Calculated properties

- 2H-MoS₂, (N_{S} + Se_{S}) complex: r2SCAN meta-GGA binding energy of the complex for (N_{S}-Se_{S})⁰ from N_{S}⁰ + Se_{S}⁰ (positive if bound) 0.03 eV
- YScO3 (space group Ibca), Sc vacancy, site 8b at 0.25 0.25 0.25: r2SCAN with HSE06 band edges (remark: further charges may be stable) ε(+3/+1) − Ev 0.73 eV, Ec − ε(+3/+1) 4.89 eV, ε(-2/-3) − Ev 1.63 eV, Ec − ε(-2/-3) 3.98 eV
- Zn₃Te₂Se(010) (space group Cc), terminated by Zn₂TeSe over Zn₂TeSe, from the bulk band edges: HSE06 hybrid DFT EA 3.55 eV
- KZn2(BO3)Cl2 (space group R32), Pm on Zn's site, in the growth that favours it most: r2SCAN with HSE06 band edges (remark: further charges may be stable) formation energy (EF = Eg/2) 1.34 eV
- hcp Ru (space group P6₃/mmc), single copper impurity atom: r2SCAN meta-GGA (remark: it replaces Ru) solution enthalpy referenced to the pure solute element 0.95 eV, solution energy at the solubility limit 0.95 eV, solute-induced volume change -1.2 Å³ per solute atom, binding energy Eb of the most strongly bound adjacent solute–vacancy pair 0.19 eV
- Ba2YHO3 (space group P4/nmm), O vacancy, site 2c at 0.25 0.25 0.92: r2SCAN with HSE06 band edges photoluminescence linewidth at 300 K for recombination of a valence-band hole with the defect in charge state +1 0.64 eV
- Ba₃CoRu₂O₉(001) (space group Cmcm), terminated by a half-occupied layer of Co over BaO₃, from the bulk band edges: r2SCAN+U valence band maximum below the vacuum level 4.55 eV
- β-Si3N4 (space group P63/m), P on Si's site next to Si on N's site: r2SCAN meta-GGA (remark: P_Si–Si_N(-2) can rearrange into a lower defect; P_Si–Si_N can rearrange into a lower defect) binding energy of the complex for (P_{Si}-Si_{N})⁻² from P_{Si}⁻¹ + Si_{N}⁻¹ (positive if bound) 3.47 eV
- AgMg2InTe4 (space group I-42m), (110) surface, ending in AgInTe2 over Mg2Te2, from the bulk band edges: r2SCAN+rVV10 valence band maximum below the vacuum level 5.71 eV
- monoclinic RbTaO₃ (space group C2/m), Hᵢ defect, in the growth that favours it most: r2SCAN with HSE06 band edges formation energy (EF = Eg/2) 0.29 eV
- LiCa3OsO6 (space group R-3c), (10-11) surface, ending in half a plane of LiCa over O, from the bulk band edges: r2SCAN meta-GGA EA 2.58 eV
- ordered Ga₁.₅Al₀.₅O₃ (space group P1̄), V_{O} defect, site 2i at 0.23 0.33 0.39: HSE06 hybrid DFT (remark: further charges may be stable) ε(+2/0) − Ev 2.87 eV, Ec − ε(+2/0) 1.76 eV